Simulation summary

Calculations on Zr6GeSi (P-4) with r2SCAN yield a B$_0$ of 115 GPa.

With r2SCAN, we obtain for Ag$_{24}$GaSi$_7$O$_{32}$ (#146) a B$_0$ of 107 GPa.

With r2SCAN, we obtain for YbAgGa$_2$ (#62) a B$_0$ of 76 GPa.

With r2SCAN, we obtain for BaAl$_2$C$_2$ (#139) a B$_0$ of 96 GPa.

Calculations on CaAl$_2$C$_2$ (#164) with r2SCAN+rVV10 yield a B$_0$ of 134 GPa.

Calculations on NiPtP$_4$ (#33) with r2SCAN yield a B$_0$ of 169 GPa.

With r2SCAN, we obtain for BaSc$_3$O$_5$ (#63) a B$_0$ of 152 GPa.

With r2SCAN, we obtain for SrH2Te2O8 (P21/c) a B$_0$ of 60 GPa.

Calculations on TiCuAl$_2$ (#123) with r2SCAN yield a B$_0$ of 127 GPa.

With r2SCAN+rVV10, we obtain for La$_3$NTe$_3$ (#62) a B$_0$ of 55 GPa.

Calculations on SrCa3CdO5 (R3m) with r2SCAN yield a B$_0$ of 116 GPa.

Calculations on Cu$_3$P$_4$S$_3$I$_3$ (#62) with r2SCAN+rVV10 yield a B$_0$ of 23 GPa.

With r2SCAN, we obtain for Mo$_3$IrZn (#65) a B$_0$ of 240 GPa.

Calculations on Sc16O15 (R-3m) with r2SCAN+rVV10 yield a B$_0$ of 186 GPa.

Calculations on Zr$_{11}$WC$_{12}$ (#12) with r2SCAN yield a B$_0$ of 243 GPa.

With r2SCAN, we obtain for monoclinic HoNi₂B₂ (C2/c) a B$_0$ of 177 GPa.

Calculations on MgZn2Be3S6 (Pc) with r2SCAN yield a B$_0$ of 83 GPa.

Calculations on Bi24O37 (P1) with r2SCAN yield a B$_0$ of 41 GPa.

Calculations on ThPd$_3$ (#166) with r2SCAN yield a B$_0$ of 149 GPa.

Calculations on CoNiSi (Pnma) with r2SCAN yield a B$_0$ of 227 GPa.

With r2SCAN+rVV10, we obtain for LiInTe2 (P-4m2) a B$_0$ of 30 GPa.

Calculations on V$_{16}$N$_{17}$ (#187) with r2SCAN yield a B$_0$ of 350 GPa.

With r2SCAN+rVV10, we obtain for Ga$_2$SbP (#33) a B$_0$ of 71 GPa.

Calculations on Sn9Sb6OSe2 (P31m) with r2SCAN yield a B$_0$ of 27 GPa.

With r2SCAN, we obtain for Cs$_2$PbHf$_2$O$_6$ (#14) a B$_0$ of 75 GPa.

Calculations on Hf6IrGa2 (I4/mcm) with r2SCAN yield a B$_0$ of 136 GPa.

Calculations on Zr3PbC2 (P63/mmc) with r2SCAN yield a B$_0$ of 148 GPa.

Calculations on Zr$_6$Sn$_2$C$_5$ (#164) with r2SCAN yield a B$_0$ of 168 GPa.

With r2SCAN, we obtain for Pt$_8$PSe$_7$ (#160) a B$_0$ of 53 GPa.

With r2SCAN, we obtain for TaW$_2$Mo (#225) a B$_0$ of 280 GPa.

With r2SCAN, we obtain for Zr2Rh2N (P-3m1) a B$_0$ of 186 GPa.

With r2SCAN, we obtain for Pd5Cu2Ge (Pbam) a B$_0$ of 173 GPa.